SiC [P63mc], Zr on Si's site at the double Shockley stacking fault (6,2) on (0001), 4H polytype, Zhdanov numbers counted towards the Si face, charge 0, relative to its cubic site in the bulk / PBEsol on rescaled r2SCAN geometries (VASP) (remark: not checked against measurements) / E<sub>site</sub> (cubic stacking, 0.9 Å from the fault midplane toward the anion face): 0.169 eV / site energy at 1.6 Å from the fault center toward the cation face (cubic stacking): 0.168 eV / site energy at 4.1 Å from the fault center toward the cation face (cubic stacking): 0.164 eV